Calculated properties

| compound | system | method | remark | result |
|---|---|---|---|---|
| the reaction RhI3* → RhI2* + I* on Rh(111) | - | optB88-vdW//rev-vdW-DF2 | the same calculation in rev-vdW-DF2 missed its lab check | E_TS − E_IS, with the adsorbed reactant as initial state 0.16 eV; E_TS relative to the gas-phase reactant -6.20 eV |
| the reaction NH* → H* + N* on Ir(111) precovered with 7.8 NH per nm² | 1.03 nm² cell | rev-vdW-DF2 | this method missed its lab check on clean surfaces' barriers | E_TS − E_IS, with the adsorbed reactant as initial state 0.98 eV; reverse reaction barrier with respect to separately adsorbed products 1.11 eV; E_TS(covered) − E_TS(clean), both relative to the gas phase 1.07 eV |
| C6* (chain) → CCCCC* + C* on Mo(110) | chain-C6: a chain of bare carbon atoms | r2SCAN+rVV10//rev-vdW-DF2 | the same calculation in rev-vdW-DF2 missed its lab check | E_TS − E_IS, with the adsorbed reactant as initial state 1.62 eV |
| the reaction RhI3* → RhI2* + I* on Al/Rh-terminated RhAl(110) | - | r2SCAN+rVV10//rev-vdW-DF2 | the same calculation in rev-vdW-DF2 missed its lab check | E_TS − E_IS, with the adsorbed reactant as initial state 0.10 eV; E_TS relative to the gas-phase reactant -6.64 eV |
| the reaction SiI4* → SiI3* + I* on Si-terminated TaSi2(10-12) | - | rev-vdW-DF2 | this method missed its lab check; it probably has a faster way to split | E_TS − E_IS, with the adsorbed reactant as initial state 0.01 eV; E_TS relative to the gas-phase reactant -0.80 eV |
| decomposition step of surface-bound cyclic CH2CH2CH2CH2CHCH to cyclic CH2CH2CH2CHCHCH plus adsorbed H on W(110) | - | r2SCAN+rVV10//rev-vdW-DF2 | the same calculation in rev-vdW-DF2 missed its lab check | E_TS − E_IS, with the adsorbed reactant as initial state 0.26 eV; E_TS relative to the gas-phase reactant -1.98 eV |
| reaction HCl* → Cl* + H* on Si-terminated CoSi2(111) precovered with 16.1 Si per nm² | in-plane cell area 1.12 nm² | optB88-vdW//rev-vdW-DF2 | the same calculation in rev-vdW-DF2 missed its lab check on clean surfaces' barriers | E_TS − E_IS, with the adsorbed reactant as initial state 0.28 eV; reverse reaction barrier with respect to separately adsorbed products 1.80 eV; E_TS relative to the gas-phase reactant 0.05 eV; E_TS(covered) − E_TS(clean), both relative to the gas phase 0.04 eV |
| RuOF(a) → RuF(a) + O(a) on the Ru(0001) facet | - | optB88-vdW//rev-vdW-DF2 | the same calculation in rev-vdW-DF2 missed its lab check | E_TS − E_IS, with the adsorbed reactant as initial state 0.26 eV |